Within GGA-PBEsol, TiVO<sub>4</sub> in I4<sub>1</sub>md, no. 109 is found to have a formation energy from the elements of -2.79 eV/atom.
Within PET-OMat-S (machine-learned potential), CoPdGe2 in P21 is found to have a formation energy from the elements of -0.22 eV/atom.
Within rev-vdW-DF2, CuGeSb<sub>2</sub>Se<sub>5</sub> in P3m1, no. 156 is found to have a formation energy from the elements of -0.21 eV/atom.
MgCdAsCl in P3m1, no. 156 was studied in PET-OMat-S (machine-learned potential), where its formation energy from the elements equals -0.66 eV/atom.